DFT results

r2SCAN+rVV10 run on La3 Li3 P4 [R-3m, no. 166] finished: volume per atom = 21.7 Å³/atom